Simulation summary

gas-phase fragmentation of precursor ion Fe(CO)(NO)2⁺ to product ion Fe(NO)2⁺ and neutral CO | ωB97M-V//ωB97X-D3(BJ) (remark: not checked against measurements; spin-contaminated) | dissociation energy at 0 K 1.15 eV
reaction H2S2(g) → HSS(g) + H(g), parent molecule: disulfane | ωB97M-V//ωB97X-D3(BJ) (remark: not checked against measurements) | bond dissociation energy at 0 K 3.11 eV
first transition state in the aqueous cleavage of the Si-O bond of Si(OH)2-O in the ring Si(OH)2O(SiH2O)3 (a cluster model of SiO2) by HF, 3 further explicit waters, etchant at 1 mol/L, associative path; at this point: Si-F forms and 2 H transfers | B3LYP-D4/C-PCM | Si-O distance (bond to the leaving group) 1.678 Å | magnitude of the imaginary frequency 165 cm-1 | Si-F distance (forming bond) 2.105 Å | angle between the forming bond and the bond to the leaving group 177 degrees
amorphous SiO2 with 4.1 OH/nm², reaction O-H* + HfCp2Cl2 → O-Hf(C5H5)Cl2* + CpH (HfCp2Cl2 = dichlorobis(cyclopentadienyl)hafnium) at a full inhibitor layer of (dimethylamino)trimethylsilane (bound by SiMe3(NMe2) + H* → SiC3H9* + C2H7N; 2.8 per nm²), cell footprint 1.45 nm², gas pressure set to 10 Pa | transition-state theory on r2SCAN+rVV10 (remark: not checked against measurements; a higher saddle may lie on the way; a spectator ligand has slipped on or left its metal; one patch of a glass that a learned potential made; the slab has a lower form; with estimated vibrations) | log10 of the net rate per site in s⁻¹, ignoring competing reactions (150 °C) -42.3 | log10 of the net rate per site in s⁻¹, ignoring competing reactions (250 °C) -34.8 | log10 of the net rate per site in s⁻¹, ignoring competing reactions (350 °C) -29.7
dissociation of CH2N* into HCN* and H* on the Si-terminated HfSi(210) surface (lattice parameters b < c < a) | rev-vdW-DF2 (remark: not checked against measurements) | reaction energy (each species adsorbed separately) 0.64 eV
hydrolytic cleavage of the silicon–carbon bond in Si(CH2SiH3)F2-CH2SiH3 (a molecular model for SiC or SiCO) by liquid water, direct mechanism in pure water, no adduct, 3 extra explicit H2O | PBE0-D3(BJ)/SMD//B3LYP-D4 (remark: this method missed its lab check) | Gibbs energy of the reactant complex relative to the separated reactants (25 °C) 24.5 kJ/mol | Gibbs energy of the transition state relative to the separated reactants (Si-O forms, Si-C breaks and 4 H transfers, 25 °C) 164.7 kJ/mol | Gibbs energy of the product complex relative to the separated reactants (25 °C) -63.2 kJ/mol
cristobalite-like GeSe2 in No. 122, O_{Se} center | DD-RSH-CAM (remark: a further charge may be stable; the carriers may be the host's own) | lowest stable charge -2 e
gas-phase formation of Al(CH3O)(CH3)Cl and CH4 from Al(CH3)2Cl and CH3OH by protonolysis | transition-state theory with Eckart tunneling on r2SCAN-D4//ωB97X-D3(BJ) (remark: the same calculation in ωB97M-V missed its lab check on rates; overstated, as the saddle lies below the reactants) | log10 of the rate constant in cm³ molecule⁻¹ s⁻¹ (100 °C, high-pressure limit) -9.6 | log10 of the rate constant in cm³ molecule⁻¹ s⁻¹ (200 °C, high-pressure limit) -10.4 | log10 of the rate constant in cm³ molecule⁻¹ s⁻¹ (300 °C, high-pressure limit) -11.0 | log10 of the rate constant in cm³ molecule⁻¹ s⁻¹ (400 °C, high-pressure limit) -11.5
AlN, S_{i} center, minimum-energy geometry along the jump path | GGA-PBEsol (remark: depends on the cell's size; a rival form or path lies close; not checked against measurements) | lowest principal value of the elastic dipole (positive if it expands the crystal) (charge -2, Fermi level at the valence band top) 9.2 eV | middle principal value of the elastic dipole (positive if it expands the crystal) (charge -2, Fermi level at the valence band top) 35.6 eV | highest principal value of the elastic dipole (positive if it expands the crystal) (charge -2, Fermi level at the valence band top) 36.4 eV
Cl-Si(100)(2×1) with one Si-Cl bond on each dimer atom, one impact of a neutral 35 eV Ar atom, incident along the normal, aimed at a point 0.1 Å from the highest atom, which is Cl, on a line that passes 0.10 Å from Cl 1.9 Å above the top and 0.67 Å from Si at the top, slab at 0 K, at the moment of the greatest force on the projectile | r2SCAN molecular dynamics (remark: one trajectory, not a mean) | force on the projectile 51.2 eV/Å | distance from the projectile to the nearest Cl atom 1.47 Å | depth of the projectile (below the host's highest atom, negative above it) -3.18 Å | kinetic energy of the projectile 9.45 eV
conversion of surface-bound SiCl2N(C(CH3)(NCH(CH3)2))(CH(CH3)2) to surface-bound SiClN(C(CH3)(NCH(CH3)2))(CH(CH3)2) plus one chlorine adatom on the cobalt/silicon-terminated (110) face of CoSi2 | optB88-vdW//rev-vdW-DF2 (remark: not checked against measurements) | reaction energy (each species adsorbed separately) -0.20 eV
monoclinic HfO2 in P21/c, Pd on Hf's site, net spin 1 μB at charge -3 and 0 μB at charge -4 | DD-r2SCAN (remark: it has rearranged away from the named sites; a lower electronic state was found; one vibration describes it poorly; such values missed their lab check) | Huang Rhys factor (charge -3, from the geometry of charge -4) 88 | effective phonon energy (charge -3, along the -3/-4 configuration coordinate) 21 meV | Huang Rhys factor (charge -4, from the geometry of charge -3) 78 | effective phonon energy (charge -4, along the -3/-4 configuration coordinate) 23 meV
amorphous Ta2O5 with 4.7 OH/nm², tricarbonyl(trimethylenemethane)ruthenium adsorbed on a full inhibitor layer of acetic acid (bound by AcOH + OH* → C2H3O2* + H2O; 3.9 per nm²), cell footprint 1.27 nm², gas pressure set to 10 Pa | transition-state theory on optB88-vdW//r2SCAN+rVV10 (remark: not checked against measurements; one patch of a glass that a learned potential made; the slab has a lower form; with estimated vibrations) | log10 of the equilibrium fractional coverage by the intact molecule, ignoring reactions (250 °C) -4.6
an intermediate of the gas-phase ligand exchange RhCl(PF3)2 + Al(CH3)3 → Rh(CH3)(PF3)2 + Al(CH3)2Cl, singlet, with both the old and the new bonds | ωB97X-D3(BJ) | entropy at 298 K and 1 bar relative to the separated reactants -189.6 J/(mol K) | Rh-Al distance (additional bond between the two reactants) 2.63 Å | Rh-Al Mayer bond order (additional bond between the two reactants) 0.26 | total Hirshfeld charge on the first reactant's atoms 0.07 e
amorphous InGaZnO4 (cooled at 270 K/ps), O atom (bonded to 2 In and 1 Ga; 3.56 Å from the defect) at interstitial H (charge -1; as a hydroxyl; nearest metals Zn at 2.6 Å, In at 2.6 Å, In at 2.7 Å, Ga at 3.0 Å and In at 3.4 Å) | r²SCAN (remark: not checked against measurements; a learned potential made the glass; metals trap two of the electrons, and in HSE06 such forms are almost never as stable as charge +1; without the cell's charged background, about 0.2 eV higher per unit of positive charge; with the core hole its sign may differ) | initial-state O 1s binding-energy shift (relative to its element's mean in the defect-free film) -0.30 eV | initial-state O 1s binding-energy shift (relative to the same atom without the defect) -0.36 eV
Ta-doped Σ5 (001) twist grain boundary in fcc Rh, replacing Rh at the most compressed boundary site, coverage of one solute atom per 0.72 nm² | r²SCAN (remark: this method missed its lab check) | segregation energy from a substitutional site in bulk Rh (negative if bound) 0.09 eV